DFT results

monoclinic LaTaN3 (space group No. 14); r²SCAN; mean atomic volume 13.7 Å3/atom
hexagonal ZrBe2 (space group No. 191), (0001) face; r2SCAN+rVV10; specific surface energy 2.43 J/m^2
Co4MnS8 (space group C2/m), (11-1) surface; r²SCAN (remark: on (11−1), next to Co and S); dissociation barrier of adsorbed H2 (r2SCAN) 0.52 eV; DFT-r2SCAN reaction barrier for H2 dissociation starting from the free molecule and clean surface 0.296 eV; energy of dissociatively adsorbed H2 with adjacent fragments, using the r²SCAN functional 0.11 eV; TS energy for H2 bond scission calculated with the r2SCAN meta-GGA 0.30 eV
ordered inverse spinel manganese orthotitanate, (110) face; r2SCAN+U; valence band maximum below the vacuum level 4.47 eV
monoclinic calcium metavanadate (space group No. 12); r²SCAN; elongation of the Wulff shape 1.09; flatness of the crystal's equilibrium form 1.194; Wulff area ratio A_{hkl}/A_total for the dominant form 24 %; average surface energy of the equilibrium crystal shape 0.65 J/m^2; formation energy of a 5-nanometer particle -2.744 eV per atom; sphericity (Wulff construction) 0.92
triclinic Na3SnO3(NH2) (space group No. 2); HSE06; calculated Eg^dir 3.96 eV
orthorhombic La5Zn2O2 (space group No. 46), (510) face; r2SCAN+rVV10; specific surface energy 0.95 J/m^2
orthorhombic ErAlGeO5 (space group No. 55); HSE06 (remark: 4f levels left out); calculated band gap 5.93 eV
monoclinic InSbSe (space group No. 6); r2SCAN+rVV10; calculated band gap 0.89 eV
Mg2MnWO6 (space group P-1); r2SCAN+U; net magnetic moment μ 0.00 μB per atom
TbDy2Pd (space group Pnma); PBEsol (remark: 4f levels left out); calculated band gap 0.00 eV
monoclinic YCuW2O8 (space group No. 13); r²SCAN; ε_elec from r2SCAN 5.49
monoclinic SrYF5 (space group No. 15), (010) face; r²SCAN; specific surface energy 0.55 J/m^2
Na2TlSb (space group Fm-3m); r2SCAN+rVV10; bulk modulus B 29 GPa
cubic Zr3InC (space group No. 221); r²SCAN; bulk modulus B 140 GPa
UZrC2 (space group R-3m), (10-14) surface; r²SCAN; specific surface energy 1.48 J/m^2
hexagonal SmRh3Si2 (space group No. 191), (30-31) face; r²SCAN; specific surface energy 1.89 J/m^2
Cs2Li2P2Se6 (space group C2/m); r²SCAN; G-modulus 6 GPa; Young's modulus E 16 GPa
rhombohedral UZrN2 (space group No. 166); r²SCAN; calculated band gap 0.00 eV
orthorhombic LiU3O8 (space group No. 38); HSE06; mean atomic volume 14.1 Å3/atom
monoclinic Na6GaAs3 (space group No. 14), (10-1) face; r2SCAN+rVV10; specific surface energy 0.45 J/m^2
orthorhombic KSc4Te6 (space group No. 63); r2SCAN+rVV10; density 5.08 g/cm³; energy relative to competing phases 78 meV/atom; atomisation energy per atom 4.37 eV per atom; DOS at EF 0.34 per eV per atom
orthorhombic Hf2Ti3Ge4 (space group No. 62); r²SCAN; net magnetic moment μ 0.00 μB per atom
rhombohedral lanthanum(III) formate (space group No. 160); evGW0 from r2SCAN; smallest direct gap from eigenvalue self-consistent GW0 8.79 eV